Calculated properties

With RPBE, we obtain for the C interstitial at the coincidence-lattice interface between Al<sub>3</sub>Sc(111) and Ru(0001) (interfacial solute density of one atom per 0.87 nm², 3:13 surface cells in coincidence at 16.1°, ruthenium layer strained by 2.7% and 2.7%) (remark: not checked against measurements; an idealized interface, with no sites tried inside the Ru) a segregation energy from an interstitial site in bulk Al3Sc (negative if bound) (most stable site) of -0.45 eV.

Calculations on interstitial C segregated to the Al<sub>3</sub>Sc(111)/WC-structured TaN(0001) interface with N termination of the TaN (A = 0.87 nm² per solute, coincidence lattice of 1:4 surface meshes, azimuthal rotation 0°, TaN strained by -1.6% and -1.6%) with RPBE (remark: not checked against measurements; an idealized interface, with no sites tried inside the TaN) yield a segregation energy from an interstitial site in bulk Al3Sc (negative if bound) (most stable site) of 0.23 eV.

With r2SCAN+rVV10, we obtain for interstitial H at the coincidence interface of Al3Sc(111) with two sheets of graphene (1 solute atom/0.87 nm², supercell matching 3:16 surface cells, rotation θ = 30°, ε(graphene) = 1.8%, 1.8%) (remark: not checked against measurements; an idealized interface, with no sites tried inside the graphene) a segregation energy from an interstitial site in bulk Al3Sc (negative if bound) (most stable site) of -1.22 eV.

With DFT (r2SCAN), we obtain for interstitial C at the coincidence interface of Al3Sc(111) with O-terminated α-quartz SiO2(0001) (one solute atom per 0.87 nm², matched at 3:4 surface cells, rotated by 30°, SiO2 strained by 1.7% and 1.7%) (remark: not checked against measurements; an idealized interface, with no sites tried inside the SiO2; the partner has distorted; a lower structure may exist) a segregation energy from an interstitial site in bulk Al3Sc (negative if bound) (most stable site) of -1.42 eV.

With DFT (r2SCAN), we obtain for interstitial N at the Σ5 (210)[001] STGB in L1_2-ordered Al<sub>3</sub>Sc (lowest-energy interstitial site, one solute atom per 1.12 nm²) (remark: not checked against measurements) a segregation energy from an interstitial site in bulk Al3Sc (negative if bound) of -0.75 eV.

Calculations on interstitial C at the coincidence interface of Al3Sc(111) with Ti(0001) (one solute atom per 0.87 nm², matched at 1:4 surface cells, rotated by 0°, Ti strained by -1.6% and -1.6%) with DFT-PBEsol (remark: not checked against measurements; an idealized interface, with no sites tried inside the Ti) yield a segregation energy from an interstitial site in bulk Al3Sc (negative if bound) (most stable site) of -1.40 eV.

With RPBE, we obtain for interstitial O at the coincidence interface of Al3Sc(111) with Si-terminated 3C-SiC(111) (one solute atom per 1.16 nm², matched at 4:13 surface cells, rotated by 13.9°, SiC strained by 4.1% and 4.1%) (remark: not checked against measurements; an idealized interface, with no sites tried inside the SiC) a segregation energy from an interstitial site in bulk Al3Sc (negative if bound) (most stable site) of -1.28 eV.

With DFT (r2SCAN), we obtain for interstitial B at the Al<sub>3</sub>Sc(111)/Ti-terminated TiN(111) coincidence interface (minimum-energy interstitial site, 1 solute atom/0.87 nm², supercell matching 1:4 surface cells, rotation θ = 0°, ε(TiN) = -3.4%, -3.4%) (remark: not checked against measurements; an idealized interface, with no sites tried inside the TiN) a segregation energy from an interstitial site in bulk Al3Sc (negative if bound) of -0.46 eV.